an isolated Cu adatom on Co(0001) with 25% Ru in the top layer was studied in RPBE (remark: the added element's arrangement is assumed), where its d$_{min}$(adatom–Co) at the saddle point of the lowest-energy hopping path equals 2.37 Å, its Δz from the clean surface's topmost atom, at the saddle point of the hop with the lowest activation energy equals 1.97 Å, its Bader charge at the saddle point of the lowest-barrier hop equals 0.07 e and its magnitude of the adatom's Hirshfeld magnetic moment (spin only) at the easiest hop's transition state equals 0.08 Bohr magnetons.
Within PBEsol, an adsorbed Co monomer on Mo(110) with a quarter monolayer of Co alloyed into the top layer (remark: the added element's arrangement is assumed) is found to have a shortest distance to an Co atom at the most stable adsorption site of 2.21 Å, a vertical distance above the outermost atom of the clean surface, at the minimum-energy site of 1.37 Å, a Bader charge in the ground-state adsorption site of -0.28 e and an abs(μ$_{spin}$) on the adatom (Hirshfeld, lowest site) of 1.42 Bohr magnetons.
an isolated Rh adatom on Rh(111) with 0.25 ML of Co substituted into the surface layer was studied in PBEsol (remark: the program warned about an electronic state; the added element's arrangement is assumed), where its shortest distance to an Co atom at the most stable adsorption site equals 2.27 Å, its vertical distance above the outermost atom of the clean surface, at the minimum-energy site equals 1.67 Å, its Bader charge in the ground-state adsorption site equals -0.07 e and its abs(μ$_{spin}$) on the adatom (Hirshfeld, lowest site) equals 1.00 Bohr magnetons.
an isolated Mo adatom on Cu(100) with 25% Co in the top layer was studied in PBEsol (remark: functionals disagree on its spin; the added element's arrangement is assumed), where its shortest distance to an Co atom at the most stable adsorption site equals 2.05 Å, its vertical distance above the outermost atom of the clean surface, at the minimum-energy site equals 1.45 Å, its Bader charge in the ground-state adsorption site equals 0.41 e and its abs(μ$_{spin}$) on the adatom (Hirshfeld, lowest site) equals 1.19 Bohr magnetons.
Within r²SCAN+rVV10, a single Co adatom on bare CoSi2(111), ending in a Si-Co-Si trilayer is found to have a d$_{min}$(adatom–Co) at the saddle point of the lowest-energy hopping path of 2.25 Å, a Δz from the clean surface's topmost atom, at the saddle point of the hop with the lowest activation energy of 1.42 Å, a Bader charge at the saddle point of the lowest-barrier hop of 0.24 e and a magnitude of the adatom's Hirshfeld magnetic moment (spin only) at the easiest hop's transition state of 2.05 Bohr magnetons.